compound  symmetry  case  method  remark  substitution energy [eV]
potassium sodium gold arsenide (KNa2Au3As2)  #166  point defect Sr_{Na}, 1 in 8  PET-OMat-S (machine-learned potential)  -  -0.9
ZnInGeAs3  #8  point defect Cu_{Zn}, 1 in 6  PBEsol  -  0.7
YFe2GeP  #107  point defect As_{P}, 1 in 5  r2SCAN  -  1.0
barium strontium platinum boride (BaSrPt8B2)  #191  point defect Ga_{B}, 1 in 6  HSE06  -  0.5
SnSi7Ge8  P-4m2  Pb substituting for Si (site 3 of 4), 1 in 14  r2SCAN+rVV10  -  0.9
epsilon-InSe  -  point defect Re_{In} (site 2 of 2), 1 in 16  r2SCAN+D3(BJ)  doubtful  4.0
GeS2  #43  point defect Cd_{Ge} (site 1 of 2), 1 in 12  rev-vdW-DF2  doubtful: it includes the strain energy of another functional's geometry  1.3
In7PAsSb5  #1  point defect Se_{Sb} (site 4 of 5), 1 in 10  r2SCAN+rVV10  doubtful  -0.3
strontium manganese antimonide (SrMn2Sb2)  #164  point defect Sn_{Sb}, 1 in 12  r2SCAN  -  1.3
tetragonal Ru2Ge3  -  point defect Tc_{Ru} (site 1 of 3), 1 in 16  vdW-DF  doubtful: it includes the strain energy of another functional's geometry  0.8
MnP-type PtSi  -  point defect Mg_{Si}, 1 in 16  LDA  doubtful: it includes the strain energy of another functional's geometry  -0.6
intermetallic Zn7Al  #225  point defect Ge_{Al}, 1 in 4  r2SCAN  -  0.6
rhombohedral perovskite LaCuO3  -  point defect W_{La}, 1 in 8  r2SCAN  doubtful  3.2
intermetallic Ca2Ir3ZnGa4  #115  point defect Hg_{Ga} (site 2 of 3), 1 in 16  SG4  doubtful: it includes the strain energy of another functional's geometry  1.7
intermetallic RuIr  #141  point defect Au_{Ir}, 1 in 16  BEEF-vdW  doubtful  1.4
indium gallium aluminum arsenide (In3Ga2Al3As8)  #16  point defect Cd_{In} (site 2 of 3), 1 in 6  LDA  doubtful: it includes the strain energy of another functional's geometry  0.9